Calculated properties

bare GaAs(110) surface, surface Ga atom (bonded to 3 As, and to C of the adsorbate; 0.1 Å below the adsorbate-free surface's top heavy atom) beside reacted ZnEt2 (split into C2H5Zn (on As) and C2H5 (on Ga)), coverage 0.74 × 10¹⁴ cm⁻²; r²SCAN+rVV10 (remark: other products may be lower); length of the shortest gallium–arsenic bond 2.46 Å; length of the longest gallium–arsenic bond 2.60 Å; r(Ga_surf–C_ads) 1.98 Å